crystal  space group  case  functional  remark  net magnetization [Bohr magnetons per atom]  experiment
cubic CoNiSi  No. 216  same cell size and shape as PtNiSi  DFT-LDA  -  0.6  -
monoclinic O₆RuSr₂Zr  No. 12  +3% strain along the [100] axis, no transverse cell relaxation  GGA-PBEsol  -  0.2  -
trigonal As₂Cd₃I₂Mn  No. 156  -  GGA-PBE  -  0.6  -
trigonal Hf₃S₂Se₈V₂  No. 156  +2.4% strain along the [11̄00] axis, no transverse cell relaxation  PBE+D3(BJ)  -  0.1  -
monoclinic IMnSbSe₂  No. 12  spin-polarized, FM  r²SCAN0  -  1.0  -
cubic double perovskite MnMoO₆Sr₂  No. 225  -  r2SCAN meta-GGA  -  0.4  -
ScCo2  Fd-3m  -  revPBE  -  0.6  -
MnRuPtPd  Pmmm  on the lattice of MnFePtPd  GGA-PBE  doubtful  0.7  -
NaLiV4O8  F-43m  on the lattice of NaLiTi4O8  GGA-PBE  -  0.4  -
MoCr3O8  Cmmm  at 6 GPa  GGA-PBEsol  -  0.7  -
monoclinic Fe₅Mo₂P₆W₃  No. 8  -  GGA-PBE  -  0.3  -
DyPdBi  F-43m  -  SCAN  not the ground state  1.6  -
orthorhombic HfO₈V₂W  No. 65  AFM, alternating (001) planes  DFT-LDA  -  0.0  -
CuCrP2O7  C2  -  PBE+U  -  0.3  -
Hf2TiVO8  C2/m  -1.6% biaxial strain in the (001) plane  GGA-PBEsol  -  0.1  -
trigonal S₄VZr  No. 164  -  DFT-LDA  -  0.2  -
hexagonal FeSb  No. 194  spin-polarized, FM  GGA-PBEsol  doubtful  0.6  -
tetragonal CrO₄Ta  No. 109  (110) biaxial strain, ε = +1.6%  vdW-DF-C09  -  0.5  -
monoclinic Ge₄Ir₃La₂Mn₃  No. 10  (001) biaxial strain, ε = -1.5%  GGA-PBEsol  -  0.5  -
orthorhombic F₇FeHgLi₂  No. 74  -  r2SCAN meta-GGA  -  0.0  -
rhombohedral Co₃Hf  No. 166  -  r²SCAN+rVV10  -  0.7  Co3Hf (C15, Fd-3m): saturation moment per atom 0.09 μB
rutile VO2  P42/mnm  spins alternating (001) planes  GGA-PBE  -  0.0  -
L10 CoPd  -  -  SCAN  -  1.2  CoPd (phase not stated): saturation moment per atom 1.16 μB
CeS  Fm-3m  on the lattice of LaS  GGA-PBEsol  doubtful  0.3  -